compound	system	functional	remark	result
amorphous SiO2 with 4.1 OH per nm²	reaction [C2F3O2]* + Hf(NMe2)4 → NMe2* + [C2F3O2]Hf(NMe2)3 (Hf(NMe2)4 = tetrakis(dimethylamido)hafnium) at a full inhibitor layer of CF3COOH (bound by CF3COOH + OH* → C2O2F3* + H2O; 3.4 per nm²), 1.45 nm² cell	ωB97M-V//r2SCAN+rVV10	not checked against measurements; one patch of a glass that a learned potential made; the by-product is still bonded; the slab has a lower form	reaction energy from separated reactants to an intermediate with the byproduct still bound -1.38 eV
clean (100) surface of TiN	tricarbonyl(1,3-cyclohexadiene)ruthenium adsorbed on a full inhibitor layer of acetic acid (bound by AcOH → C2H3O2* + ½ H2; 5.6 per nm²), less one molecule per cell,, 1.78 nm² cell	transition-state theory on optB88-vdW//r2SCAN+rVV10	not checked against measurements; with estimated vibrations	activation energy for molecular desorption from the Arrhenius equation at 250 °C 1.41 eV; common logarithm of k_des in s⁻¹ for the molecularly adsorbed species leaving intact at 150 °C 2.9; common logarithm of k_des in s⁻¹ for the molecularly adsorbed species leaving intact at 250 °C 6.2; common logarithm of k_des in s⁻¹ for the molecularly adsorbed species leaving intact at 350 °C 8.3